| Crystal | Functional | Remark | Log10 of the desorption rate constant in s⁻¹ (200 °C) | Log10 of the desorption rate constant in s⁻¹ (300 °C) | Log10 of the desorption rate constant in s⁻¹ (400 °C) |
|---|---|---|---|---|---|
| Al(CH2CHCH2)Cl2 on the Al-terminated (10-11) surface of Ni2Al3 | detailed balance with unit sticking on optB88-vdW//rev-vdW-DF2 | the same calculation in rev-vdW-DF2 missed its lab check on binding energies | -10.8 | -5.6 | -1.9 |
| cyclo[CH2CH2CH2CH2CH2] on the Al-terminated (110) surface of D0₂₃ ZrAl3 | detailed balance with unit sticking on optB88-vdW//rev-vdW-DF2 | the same calculation in rev-vdW-DF2 missed its lab check on binding energies | 10.9 | 11.6 | 12.1 |